Simulation summary

Calculations on NaCuNiSe<sub>2</sub> (space group Cm, monoclinic) with DFT-HSE06 yield a calculated band gap of 0.00 eV.
With DFT-PBEsol, we obtain for SrPbF<sub>6</sub> (space group R-3, rhombohedral) a calculated band gap of 3.78 eV.
Calculations on Cd2Zn2S3Se (space group R3m) with DFT-HSE06 yield a calculated band gap of 2.20 eV.
With MS0, we obtain for Ta<sub>3</sub>B<sub>4</sub> (space group Immm, orthorhombic) ([100]–[001] shear strain: +4.5%) a calculated band gap of 0.00 eV.
With DFT-HSE06, we obtain for CoAg (space group R-3m, rhombohedral) (moments aligned ferromagnetically) a calculated band gap of 0.00 eV.
Calculations on SmTi<sub>2</sub>AlN (space group P4/mmm, tetragonal) (under 4.5 GPa pressure) with DFT-PBEsol yield a calculated band gap of 0.00 eV.
Calculations on Sr<sub>4</sub>Al<sub>6</sub>O<sub>12</sub>Te (space group I-43m, cubic) with mBJ yield a calculated band gap of 4.99 eV.
Calculations on V<sub>4</sub>CdO<sub>10</sub> (space group Amm2, orthorhombic) (+1.5% uniaxial deformation along [001], cell otherwise fixed) with DFT-HSE06 (remark: doubtful) yield a calculated band gap of 1.63 eV.